* monoclinic LaNa2PuS4 (space group #10): r2SCAN effective density of states at the valence band edge at 300 K 2.2e+20 per cm³, ΔE to next VB (same spin) 0.00 eV, splitting between the highest spin-up and highest spin-down valence states 1.57 eV
* hexagonal Pd5Zn (space group #189): r2SCAN magnetic moment per atom 0.00 μ_B/atom
* rhombohedral MgSeO3·6H2O (space group #146): r2SCAN+rVV10 mh* along c 3.2 mₑ
* tetragonal MgNbO6Ru (space group #102): r2SCAN average volume of magnesium atoms by Bader partitioning 4.6 Å³, average volume of ruthenium atoms by Bader partitioning 9.7 Å³, average volume of niobium atoms by Bader partitioning 9.0 Å³, average volume of oxygen atoms by Bader partitioning 12.7 Å³